Simulation summary

formula	space group	system	theory	result
tetragonal CdHg<sub>5</sub>Mg<sub>2</sub>S<sub>8</sub>	I-42m, no. 121	-	PBEsol+D3	conduction-band effective mass 0.08 m₀
(001)-oriented tetragonal Ag<sub>2</sub>Pd surface	I4/mmm, no. 139	thickness t = 5.9 Å	LDA	density of electronic states g(E) within roughly 0.2 eV on either side of the Fermi level 0.369 states/eV per atom
WMo2SSe5	Cm	sheet, 2 layers	HSE06+D3	cleavage energy 0.37 J m-2
tetragonal Hf<sub>2</sub>N<sub>4</sub>NbZr	I-4m2, no. 119	neutral vacant N site (Va<sub>N</sub>) (next to 3 Hf, 1 Nb and 2 Zr), 32-atom simulation cell	r²SCAN	density of electronic states g(E) within roughly 0.4 eV on either side of the Fermi level 0.364 states/eV per atom